Calculations on a metal with a share of the trapped electrons at an O vacancy holding one H (charge -1; with two electrons trapped on metals) in amorphous In2O3 with r²SCAN ΔSCF (remark: not checked against measurements; a learned potential made the glass; without the cell's charged background, about 0.2 eV higher per unit of positive charge; most sites may ionize in a larger cell; some sites include a lasting rearrangement of the glass; most sites are probably less stable than at charge +1) yield an In 3d XPS binding-energy shift from the element's average in the defect-free film (mean over 5 In-occupied sites) of -0.35 eV, a lowest In 3d binding energy shift among 5 In sites with respect to the In average in the defect-free film of -0.61 eV and a XPS binding-energy shift of In 3d from the indium average in the defect-free film (highest value among 5 sites where the probed atom is In) of -0.07 eV.

With r²SCAN+rVV10, we obtain for the etch step (*O)3SiBr + HF(g) → (*O)3SiF + HBr(g) (HF replacing Br) on SiO2(101) surface in the α-cristobalite phase with a silanol number of 4.9 OH/nm² (single silanols) (1.63 nm² surface cell) a zero-point contribution to the activation barrier measured from the adsorbed reactant of -0.06 eV, a zero-point correction to the barrier measured from the separated reactants of 0.02 eV, a zero-point energy correction to the adsorption energy prior to reaction of 0.09 eV and a zero-point energy correction to the reaction energy from separated reactants to separated products of -0.03 eV.

Calculations on Si randomly substituted for Zr in zirconium monosilicide (space group Cmcm, #63) (c = 6.2/100 per lattice site, or 12% relative to Zr sites only) with PBEsol (remark: many defects may have changed form on relaxing; not fully relaxed) yield a mass density of 5.37 g cm⁻³ and a volume change relative to the perfect crystal with the same number of lattice sites (uncertainty at least 0.5 percentage points) of -0.2 %.

Calculations on the reaction CH3CH2OH* + N(CH3)2* → HN(CH3)2* + CH3CH2O* on W(110) with rev-vdW-DF2 yield a stretched O-H bond length in the TS geometry (bond breaking) of 0.98 angstrom, a forming H-N bond distance at the TS of 2.44 angstrom, an imaginary frequency of the transition state (magnitude, rigid slab) of 115 1/cm, a net Bader charge of the adsorbate at the transition state of -0.52 e and a ZPE correction to Ea,fwd of -0.01 eV.

Calculations on an isolated neutral P–Ag atom pair (lowest electronic state found, relative to the separated-atom limit) with scalar-relativistic PBE0 (remark: not checked against measurements) yield a V(r = 0.6 Å) of 746.7 eV, a V(r = 0.7 Å) of 457.2 eV, a V(r = 0.8 Å) of 283.2 eV, a V(r = 0.9 Å) of 171.0 eV, a V(r = 1 Å) of 104.4 eV and a V(r = 1.1 Å) of 64.79 eV.

With r²SCAN, we obtain for an In atom (bonded to 6 O; 3.85 Å from the defect) at interstitial H (charge -1; as a hydroxyl; nearest metals Zn at 2.4 Å, In at 2.6 Å, In at 2.6 Å, In at 3.0 Å and In at 3.0 Å) in a-InGaZnO (In:Ga:Zn = 4:2:3) (remark: such values missed their lab check, which had only other elements; a learned potential made the glass; it may ionize in a larger cell; metals trap two of the electrons, and in HSE06 such forms are almost never as stable as charge +1; includes a lasting rearrangement of the glass) a C_Q(¹¹⁵In) of -226 MHz and a η (EFG) of 0.65.

Calculations on randomly placed Si vacancies in TaSi2 (space group P6222) (12.2 per 100 lattice sites, or 18% of the Si sites) with r²SCAN on PBEsol geometries yield a N(EF) of 0.39 states/(eV atom).

With HSE06 ΔSCF on r²SCAN geometries, we obtain for an O atom (of a hydroxyl; neighbours In at 2.19 Å (which has 5 O), In at 2.24 Å (6 O), In at 2.32 Å (3 O); H at 1.008 Å; 1.01 Å from the defect) at interstitial H (charge -1; as a hydroxyl; nearest metals In at 2.4 Å, In at 2.6 Å, In at 2.6 Å, In at 2.9 Å and In at 3.0 Å) in amorphous indium zinc oxide with an atomic In:Zn ratio of 5:1 (remark: a learned potential made the glass; it may ionize in a larger cell; metals trap two of the electrons, and in HSE06 such forms are almost never as stable as charge +1; includes a lasting rearrangement of the glass; without the cell's charged background, about 0.2 eV higher per unit of positive charge) a ΔEB(O 1s) with respect to the pristine-film O average of 1.38 eV.

Calculations on F loss from ClO3F⁺ to give ClO3⁺ in the gas phase with ωB97M-V//ωB97X-D3(BJ) (remark: not checked against measurements) yield a dissociation energy (T = 0 K) of 0.89 eV.

With transition-state theory on optB88-vdW//r²SCAN+rVV10 (no better than guessing on published processes), we obtain for the initial uptake of HfCl4 after the inhibitor iodoethane (100 Pa; a full layer wherever it stays) on bare W(110) versus amorphous SiO2 with 4.1 OH per nm² (precursor at 10 Pa) (remark: r2SCAN+rVV10 missed its lab check on sticking probabilities; first steps on ideal surfaces, not a film's selectivity; one patch of a glass that a learned potential made; the limits are for a further step that takes 1 s or no time; the slab has a lower form; this approach missed its lab check on selectivity; uptake on W(110) is rough) a lower estimate of log10 of the relative uptake rate, W(110) vs. SiO2, at T = 150 °C of -14.9, a lower estimate of log10 of the relative uptake rate, W(110) vs. SiO2, at T = 250 °C of -15.5, a lower estimate of log10 of the relative uptake rate, W(110) vs. SiO2, at T = 350 °C of -15.8, an upper bound for the uptake rate on W(110) relative to that on SiO2, as log10, at 150 °C of -2.0, an upper bound for the uptake rate on W(110) relative to that on SiO2, as log10, at 250 °C of -2.4 and an upper bound for the uptake rate on W(110) relative to that on SiO2, as log10, at 350 °C of -2.7.

With r²SCAN + T-matrix and Boltzmann transport, we obtain for S on the O site (S_O) in alpha-beryllia (neutral charge state, defect density 1×10²⁰ cm⁻³) (remark: this method missed its lab check) an average inverse phonon lifetime due to defects at 3 THz of 0.38 ns⁻¹, an average inverse phonon lifetime due to defects at 4 THz of 1.5 ns⁻¹, an average inverse phonon lifetime due to defects at 6 THz of 16 ns⁻¹, an average inverse phonon lifetime due to defects at 8 THz of 120 ns⁻¹, an average inverse phonon lifetime due to defects at 12 THz of 77 ns⁻¹ and an average inverse phonon lifetime due to defects at 16 THz of 72 ns⁻¹.

Calculations on the rupture of the Si–N bond of Si(OH)3-N(SiH3)2 (a molecular model of silicon nitride) by the HF2⁻ anion together with the NH4⁺ cation in water (associative reaction path, 1 M etchant as a preformed complex, 3 added explicit waters) with LC-ωPBE-D3(BJ)/SMD//B3LYP-D4 (remark: this method missed its lab check; the change with temperature is unreliable; ωB97M-V's Si-N barriers are far below those from measured etch rates) yield a log10 of the Eyring rate constant per bond (s⁻¹) at 80 °C and 1 M preassociated etchant of 0.6.